First-principles data

Calculations on BiTa₂TeSe₃ (R3m) with r²SCAN+rVV10 yield a volume of 24.2 Å³/atom. Calculations on LiCaAlN₂ (P2₁/c) with r²SCAN+rVV10 yield a mass density of 3.00 g/cc and a cohesive energy (E_coh) of 4.71 eV/atom.